First-principles data

- Pd2PtSn in P4/mmm, #123: r2SCAN enthalpy of formation -0.5 eV/atom
- Cs2Li2ThTe4 in C2/m, #12: r2SCAN+rVV10 enthalpy of formation -1.4 eV/atom
- C8H10N14O4 in P-1, #2: r2SCAN+rVV10 enthalpy of formation 0.0 eV/atom
- Tb4N2Te3 in Pnna, #52: r2SCAN+rVV10 enthalpy of formation -1.8 eV/atom
- Pd6CuGa5 in P2/m, #10: r2SCAN enthalpy of formation -0.5 eV/atom
- Gd2Pd2O5 in P4_2/m, #84: r2SCAN enthalpy of formation -2.4 eV/atom
- MnCu5Zn6 in Immm, #71: r2SCAN enthalpy of formation -0.1 eV/atom
- CeNiB4 in I4/mmm, #139: r2SCAN enthalpy of formation -0.6 eV/atom
- Na2GeBr4 in Pbam, #55: r2SCAN+rVV10 enthalpy of formation -1.2 eV/atom
- C11H9NO4 in P-1, #2: r2SCAN+rVV10 enthalpy of formation -0.4 eV/atom
- CeCm5N6 in C2/m: r2SCAN enthalpy of formation -1.6 eV/atom
- C20H28Cd3N2O20 in P-1, #2: r2SCAN+rVV10 enthalpy of formation -0.7 eV/atom
- Pd2Au6Bi in C2/m, #12: r2SCAN enthalpy of formation 0.0 eV/atom
- BaLa2CuO5 in I4/mcm, #140: r2SCAN enthalpy of formation -2.8 eV/atom
- Ni5RhZn4 in P4/mmm, #123: r2SCAN enthalpy of formation -0.2 eV/atom
- BaAu2GaAl in P4/nmm, #129: r2SCAN enthalpy of formation -0.6 eV/atom
- CeRuAl in Pnma, #62: r2SCAN enthalpy of formation -0.6 eV/atom
- TmPd2Sn in Fm-3m, #225: r2SCAN enthalpy of formation -0.9 eV/atom
- LiCa2NS in P4/mmm, #123: r2SCAN enthalpy of formation -1.4 eV/atom
- GeAsP in P1, #1: r2SCAN+rVV10 enthalpy of formation 0.1 eV/atom
- MgPd2CuGa2 in P-3m1: r2SCAN enthalpy of formation -0.5 eV/atom
- C14H14INO in P2_1, #4: r2SCAN+rVV10 enthalpy of formation -0.1 eV/atom
- Ta2Ga3Al in C2/m, #12: r2SCAN enthalpy of formation -0.2 eV/atom
- CaTe2O5 in Pbcn, #60: r2SCAN enthalpy of formation -1.7 eV/atom
- Cs3Ca2InCl9 in P-3m1: r2SCAN+rVV10 enthalpy of formation -2.3 eV/atom
- Hf2CuAl in P4/mmm, #123: r2SCAN enthalpy of formation -0.2 eV/atom
- Nb6CrGa2 in P-62m, #189: r2SCAN enthalpy of formation -0.1 eV/atom
- CuPO3 in R-3: r2SCAN enthalpy of formation -1.7 eV/atom
- CsNaHg2F8 in P-1: r2SCAN enthalpy of formation -1.9 eV/atom
- BaMgPdGa2 in Imm2: r2SCAN enthalpy of formation -0.5 eV/atom
- TiRh3Zn2 in P4/mmm, #123: r2SCAN enthalpy of formation -0.7 eV/atom
- CsRbCeBr6 in P-31c: r2SCAN+rVV10 enthalpy of formation -1.9 eV/atom